TaSi4C5 (P3m1), boron dopant on a carbon site (site 5 of 5), 1/20 substitution
functional: GFN1-xTB (tight binding)
density of states within about 0.4 eV of the Fermi energy: 0.255 states/eV per atom

Al4NiPt3 (R3), neutral nickel vacancy defect, 32-atom host supercell
functional: GGA-PBEsol
remark: doubtful
density of states within about 0.4 eV of the Fermi energy: 0.210 states/eV per atom

Pd4Au3Ag2In3 (Imm2)
functional: r²SCAN+D3(BJ)-ATM
density of states within about 0.4 eV of the Fermi energy: 0.323 states/eV per atom

Ti3Nb3Al2C4 (P3m1)
functional: GGA-PBEsol
density of states within about 0.4 eV of the Fermi energy: 0.324 states/eV per atom

ordered Ga0.6In0.4Sb (R3m)
functional: r²SCAN
remark: doubtful
density of states within about 0.4 eV of the Fermi energy: 0.024 states/eV per atom

WVS3Se (P3m1), Sb substituting for V, 1 in 4
functional: PBE+D3(BJ)
density of states within about 0.4 eV of the Fermi energy: 0.363 states/eV per atom

YB2C2 (C2/m), neutral yttrium vacancy defect, 30-atom host supercell
functional: GGA-PBE
density of states within about 0.4 eV of the Fermi energy: 0.106 states/eV per atom

Si7C (P-43m), neutral silicon vacancy defect (next to 4 Si), 32-atom host supercell
functional: GFN1-xTB (tight binding)
density of states within about 0.4 eV of the Fermi energy: 0.247 states/eV per atom

Zn3Ni4La2Ge3 (P6/mmm)
functional: r²SCAN
density of states within about 0.4 eV of the Fermi energy: 0.512 states/eV per atom

ordered Sn0.75Si0.25 (P1)
functional: r²SCAN
density of states within about 0.4 eV of the Fermi energy: 0.170 states/eV per atom

CGeSi6 (P3m1), phosphorus dopant on a germanium site, 1/4 substitution
functional: GGA-PBE
density of states within about 0.4 eV of the Fermi energy: 0.134 states/eV per atom

Sc2AgNaTe2Se2 (P4/mmm)
functional: LDA
density of states within about 0.4 eV of the Fermi energy: 0.282 states/eV per atom
alloy formation enthalpy from the P4/mmm parent compounds NaAgSc2Te4 and NaAgSc2Se4: 26.67 meV per atom

ordered TiPt3Si3.5Ge0.5 (Cm), intermediate pair configuration
functional: GGA-PBE
density of states within about 0.4 eV of the Fermi energy: 0.505 states/eV per atom
E_int of the pair (< 0 for attraction): 0.078 eV

Ru3Ir5 (Amm2), Cu substituting for Ru (site 1 of 3), 16.7% Cu
functional: WC
density of states within about 0.4 eV of the Fermi energy: 0.974 states/eV per atom

TaC (I4/mmm), biaxially strained by -1.6% in the (001) plane
functional: rSCAN
density of states within about 0.4 eV of the Fermi energy: 0.289 states/eV per atom

IrO2 (P42/mnm), neutral iridium vacancy defect, 24-atom host supercell
functional: r²SCAN
density of states within about 0.4 eV of the Fermi energy: 0.514 states/eV per atom

AlLiPI (R3m), zinc dopant on a lithium site, with 14.3% zinc
functional: PBE+D4
density of states within about 0.4 eV of the Fermi energy: 0.209 states/eV per atom

Mo2CrN3 (P-6m2), neutral N interstitial, 24-atom cell
functional: GGA-PBEsol
remark: doubtful
density of states within about 0.4 eV of the Fermi energy: 0.482 states/eV per atom
spin polarization near E_F: -6.26 %
total spin magnetic moment of the cell: 2.5 μB
largest atomic spin magnetic moment: 1.208 μB

In2S2Se (Cc), bromine dopant on a sulfur site (site 2 of 2), with 25% bromine
functional: RPBE
remark: doubtful
density of states within about 0.4 eV of the Fermi energy: 0.314 states/eV per atom

AlB2-type TaB2, biaxially strained by +0.75% in the (0001) plane
functional: WC
density of states within about 0.4 eV of the Fermi energy: 0.322 states/eV per atom

WNbSSe3 (P3m1), neutral native sulfur interstitial, 24-atom host supercell
functional: r²SCAN+rVV10
density of states within about 0.4 eV of the Fermi energy: 0.277 states/eV per atom

Ge7Si (R3), Sb substituting for Ge (site 2 of 3), 7.14% Sb
functional: GFN1-xTB (tight binding)
density of states within about 0.4 eV of the Fermi energy: 0.277 states/eV per atom

Ga5N2PSbAs (Cm)
functional: optB88-vdW
remark: doubtful
density of states within about 0.4 eV of the Fermi energy: 0.093 states/eV per atom

WHfC (P3m1), fluorine dopant on a carbon site, 1/9 substitution
functional: r²SCAN
density of states within about 0.4 eV of the Fermi energy: 0.410 states/eV per atom